CdHgSeTe (R3m), +3% biaxial strain in the (0001) plane | PBEsol | lowest optical phonon at the zone centre (negative if imaginary): 20.37 cm⁻¹
Hf$_2$CO (I4$_1$/amd, no. 141) | r²SCAN | formation energy: -1.9 eV per atom
scheelite LuNbO4 (I41/a) | PBEsol | lowest optical phonon at the zone centre (negative if imaginary): 98.80 cm⁻¹ | mean electronic relative permittivity: 5.042 | long-wavelength refractive index (mean over directions): 2.245 | birefringence (extraordinary less ordinary index): -0.078
IrCu$_2$ (P-62m, no. 189) | r²SCAN | density of states within about 0.2 eV of the Fermi level: 0.570 states/eV per atom